DFT results

When an O atom (bonded to 1 In and 2 Ga; 3.84 Å from the defect) at an O vacancy holding two H (charge +2; as one H on metal and a hydroxyl; the missing O was bonded to 1 In, 1 Ga and 1 Zn; nearest metals In at 2.0 Å, Ga at 2.0 Å, Zn at 2.5 Å, Zn at 2.9 Å and Ga at 2.9 Å) in amorphous InGaZnO4 (cooled at 3 K/ps) is calculated with LAK on r2SCAN geometries (remark: such values missed their lab check; a learned potential made the glass), the ¹⁷O quadrupolar coupling constant C_Q is 3.25 MHz.